With DFT-PBEsol, we obtain for Au diffusion in the Cu bulk (remark: the same calculation in r2SCAN missed its lab check) an activation energy including any defect formation of 1.93 eV.
Calculations on C diffusion in bulk W with DFT-PBEsol (remark: the same calculation in r2SCAN missed its lab check) yield an activation energy including any defect formation of 1.56 eV.
Calculations on migration of P along a Σ3 [11̄0](111) symmetric tilt grain boundary in fcc-Ir with DFT-r2SCAN (remark: this method missed its lab check) yield an activation energy including any defect formation (along [1-10]) of 1.80 eV, an activation energy including any defect formation (along [11-2]) of 1.80 eV, an activation energy in the easiest direction minus the bulk's of -0.33 eV and an activation energy in the easiest direction minus the bulk's, plus the segregation energy of -0.51 eV.